Calculated properties

DFT (PBEsol) run on NpP (space group #194) finished: magnetic moment per atom = 1.8 Bohr magnetons per atom
DFT (PBEsol) run on Co2Pt2NiAl (space group #12), +3% uniaxial strain along [001] finished: magnetic moment per atom = 0.6 Bohr magnetons per atom
PBEsol+SOC run on NiPt2Cu3 (space group #47) finished: magnetic moment per atom = 0.2 Bohr magnetons per atom
WC run on Zr2CrMnCo2 (space group Cmcm) (remark: doubtful) finished: magnetic moment per atom = 0.1 Bohr magnetons per atom
OFR2 run on L21 ZrCo2Ga finished: magnetic moment per atom = 0.3 Bohr magnetons per atom
DFT (PBEsol) run on KGdTe2 (space group #166), +1.5% uniaxial strain along [1-100], other dimensions held finished: magnetic moment per atom = 1.8 Bohr magnetons per atom
PBEsol+SOC run on Co (space group Fm-3m), -3% uniaxial strain along [001] finished: magnetic moment per atom = 1.6 Bohr magnetons per atom; vs experiment: unstrained Co (fcc, Fm-3m): saturation moment per atom = 1.75 μB (0 K)
DFT-LDA run on HfTa2VS8 (space group #10) finished: magnetic moment per atom = 0.1 Bohr magnetons per atom
r2SCAN meta-GGA run on Zr2FeAl3 (space group R-3m), spins up-up-down-down finished: magnetic moment per atom = 0.0 Bohr magnetons per atom
optB88-vdW run on C6H8Cl6Cu2N4 (space group #2), -2.4% biaxial strain in the (001) plane (remark: not the ground state) finished: magnetic moment per atom = 0.1 Bohr magnetons per atom
r2SCAN meta-GGA run on Ru2CoPt4Cu (space group #123), -1% biaxial strain in the (001) plane finished: magnetic moment per atom = 0.7 Bohr magnetons per atom
MVS run on YFe2Ge2 (space group #139), +0.75% biaxial strain in the (001) plane finished: magnetic moment per atom = 1.0 Bohr magnetons per atom
TM run on La2Ni2O5 (space group #15), at 6 GPa finished: magnetic moment per atom = 0.2 Bohr magnetons per atom
DFT-LDA run on Cu3Au-type PtNi3, +2% biaxial strain in the (111) plane finished: magnetic moment per atom = 0.6 Bohr magnetons per atom; vs experiment: unstrained PtNi3 (Cu3Au type (L1_2), ordered, Pm-3m): saturation moment per atom = 0.38 μB (annealed, ordered; extrapolated to 0 K)
AM05 run on RuCrSb2 (space group #26), spins 90° spiral finished: magnetic moment per atom = 0.0 Bohr magnetons per atom
r²SCAN+D3(BJ) run on alpha-O (space group C2/m), at 1.5 GPa finished: magnetic moment per atom = 1.0 Bohr magnetons per atom
DFT (PBEsol) run on TiOsFeAl (space group #216) finished: magnetic moment per atom = 0.2 Bohr magnetons per atom
mTASK run on Sr2CrNbO6 (space group #12), spins alternating (001) planes finished: magnetic moment per atom = 0.0 Bohr magnetons per atom
DFT (PBEsol) run on Fe3Al (space group #139), -3% biaxial strain in the (001) plane finished: magnetic moment per atom = 1.5 Bohr magnetons per atom; vs experiment: unstrained Fe3Al (Fm-3m): saturation moment per atom = 1.3 μB
DFT (PBEsol) run on HfTa2Mn3 (space group #139), I4/mmm order with 67% unlike pairs (remark: doubtful: the cells may be in different spin or electronic states, so their differences needn't come from the stated change) finished: magnetic moment per atom = 0.1 Bohr magnetons per atom
r2SCAN meta-GGA run on L21 NbCo2Al, -0.5% uniaxial strain along [001] finished: magnetic moment per atom = 0.5 Bohr magnetons per atom; vs experiment: unstrained NbCo2Al (Fm-3m): saturation moment per atom = 0.338 μB (at 4.2 or 5 K)
PBEsol+SOC run on Co6PtNi2 (space group P-3m1) finished: magnetic moment per atom = 1.3 Bohr magnetons per atom
r2SCAN meta-GGA run on L12 Fe3Ga, spins up-up-down finished: magnetic moment per atom = 0.9 Bohr magnetons per atom
r2SCAN meta-GGA run on FeCo2Pt3 (space group #8) finished: magnetic moment per atom = 1.3 Bohr magnetons per atom